Q: What does r2SCAN molecular dynamics give for the recoil ejection of Al from the surface of bare Al(100) (kick 25° from the outward normal at a random open azimuth to the Al atom, which has 8 Al-Al bonds to the surface and is outermost, 1.27 nm² cell at 0 K, one trajectory after a recoil of 5.666 eV)?
A: The kinetic energy of the Al along the normal (at 77.48 fs) is 1.33 eV, the kinetic energy of the Al along the normal (at 95.29 fs) is 0.84 eV, the kinetic energy of the Al along the normal (at 117.26 fs) is 0.53 eV and the kinetic energy of the Al along the normal (at 145.65 fs) is 0.37 eV.